## Mg2LaZn4 in I4/mmm
DFT (PBEsol) results
remark: doubtful
DOS within ~0.2 eV of E_F: 0.427 states/eV per atom

## Ru2Co in P-6m2, (11-20) facet, slab thickness = 4.0 Å
r2SCAN+rVV10 results
DOS within ~0.2 eV of E_F: 1.039 states/eV per atom
spin polarization near E_F: -9.61 %
largest single-site spin moment (m_max): 2.144 μ_B

## SrAu2Ga in P6_3/mmc
DFT (r2SCAN) results
DOS within ~0.2 eV of E_F: 0.444 states/eV per atom

## VWRu in P4/nmm, (100) facet, slab thickness = 7.6 Å
optB88-vdW results
DOS within ~0.2 eV of E_F: 0.965 states/eV per atom

## Sc4PtAu2Zn in R-3m, (11-20) facet, slab thickness = 4.7 Å
DFT (PBEsol) results
DOS within ~0.2 eV of E_F: 1.001 states/eV per atom

## Ba6PN2 in C2/m, (010) facet, slab thickness = 4.1 Å
DFT (r2SCAN) results
DOS within ~0.2 eV of E_F: 0.495 states/eV per atom

## La6AlTe2 in P-62m, (10-10) facet, slab thickness = 22.4 Å
hybrid DFT (HSE06) results
DOS within ~0.2 eV of E_F: 1.001 states/eV per atom

## Rh2AgGa2 in P4/mbm, (100) facet, slab thickness = 10.6 Å
HSEsol results
DOS within ~0.2 eV of E_F: 0.334 states/eV per atom